Simulation summary

Compound; Space group; Case; Functional; Result
orthorhombic MnCoB3(010) surface; #63; outermost layer Co, subsurface B; DFT (r2SCAN); outer atoms move out from slab middle (Co) -0.06 Å
Sr3AlO4F; I4/mcm; (112) surface, ending in half a plane of Sr4O2 over 2 O; DFT (r2SCAN); outer atoms move out from slab middle (O) -0.22 Å
NASICON Ti2(PO4)3(10-11) surface; -; outermost layer O (out of TiO), subsurface a half layer of O, P, O, O, Ti (out of TiO) and O; DFT (r2SCAN); outer atoms move out from slab middle (O) -0.08 Å
monoclinic Au3F8(010) surface; #14; outermost layer F, subsurface Au; r²SCAN+rVV10; outer atoms move out from slab middle (F) 0.07 Å
orthorhombic EuAl2Ge(100) surface; #62; outermost layer Ge, subsurface EuAl; DFT (r2SCAN); outer atoms move out from slab middle (Ge) -0.02 Å
tetragonal BiIn2Te4(101) surface; #126; outermost layer a half layer of Te, subsurface a half layer of In, a half layer of Te and Te; r²SCAN+rVV10; outer atoms move out from slab middle (Te) 0.09 Å
B11 TiCu(100) surface; -; outermost layer TiCu, subsurface TiCu; DFT (r2SCAN); "outer atoms move out from slab middle (Ti) -0.08 Å; outer atoms move out from slab middle (Cu) -0.09 Å"
ZrGa; I41/amd; (103) surface, ending in Zr over Zr and 2 Ga; DFT (r2SCAN); outer atoms move out from slab middle (Zr) -0.25 Å
rutile NbO2; P42/mnm; (001) surface, ending in NbO2 over NbO2; DFT (r2SCAN); "outer atoms move out from slab middle (Nb) -0.29 Å; outer atoms move out from slab middle (O) 0.02 Å"
La2NiIrZn4; Amm2; (010) surface, ending in La2NiIrZn4 over La2NiIrZn4; DFT (r2SCAN); "outer atoms move out from slab middle (La) -0.04 Å; outer atoms move out from slab middle (Ni) -0.19 Å; outer atoms move out from slab middle (Zn) -0.07 Å; outer atoms move out from slab middle (Ir) -0.19 Å"
Co-åkermanite (Ca2CoSi2O7); -; (100) surface, outermost layer O, subsurface Ca; r²SCAN+U; outer atoms move out from slab middle (O) -0.28 Å
orthorhombic platinum tetrafluoride(010) surface; #43; outermost layer a half layer of F, subsurface a half layer of F and Pt; DFT (r2SCAN); outer atoms move out from slab middle (F) -0.58 Å